{"compound": "ThRu4B4", "space_group": "I41/acd", "method": "r2SCAN meta-GGA", "vF [10⁵ m/s]": 2.71}
{"compound": "Lu2Co3Ga9", "space_group": "Cmcm", "method": "r2SCAN meta-GGA", "vF [10⁵ m/s]": 3.98}